We ran PBEsol on VWSi (F-43m, cubic) and found that its electronic density of states near the Fermi level (within about 0.2 eV) is 0.858 states/eV per atom, its avg. Fermi velocity v_F is 3.025 10⁵ m/s, its spin polarisation near the Fermi level is -3.40 %, its shear modulus (VRH average) is 8.36 GPa, its Hill-averaged Young's modulus is 24.67 GPa and its C11 is 167.5 GPa.
We ran r²SCAN on Nb2ZrTiN4 (P4mm, tetragonal) (using the Hf2ZrTiN4 cell parameters) and found that its electronic density of states near the Fermi level (within about 0.2 eV) is 0.434 states/eV per atom.
We ran PBE on TaAl2 (P6/mmm) and found that its electronic density of states near the Fermi level (within about 0.2 eV) is 0.658 states/eV per atom and its avg. Fermi velocity v_F is 3.959 10⁵ m/s.
As measured, TiN (Fm-3m) at ambient pressure has a plasma energy of 7 eV. We ran r²SCAN on TiN (pressure: 4.5 GPa) and found that its electronic density of states near the Fermi level (within about 0.2 eV) is 0.401 states/eV per atom, its avg. Fermi velocity v_F is 7.388 10⁵ m/s, its direction-averaged Drude plasma frequency is 7.966 eV and its ρ_0λ averaged over transport directions is 5.947 10⁻¹⁶ Ω m².
We ran LDA on hcp Zn (P63/mmc) (at 12 GPa) and found that its electronic density of states near the Fermi level (within about 0.2 eV) is 0.188 states/eV per atom.
We ran WC on Ti2VCN2 (P3m1) and found that its electronic density of states near the Fermi level (within about 0.2 eV) is 0.437 states/eV per atom.
When AuIn2 (Fm-3m, cubic) ((111) biaxial strain, ε = +2%) is calculated with WC+SOC, the electronic density of states near the Fermi level (within about 0.2 eV) is 0.355 states/eV per atom and the avg. Fermi velocity v_F is 10.92 10⁵ m/s.
When Heusler TiNi2Sn (using the ScNi2Sn cell parameters) is calculated with PBEsol, the electronic density of states near the Fermi level (within about 0.2 eV) is 0.703 states/eV per atom, the avg. Fermi velocity v_F is 3.010 10⁵ m/s and the largest local magnetic moment (spin contribution) is 0.000 μ_B.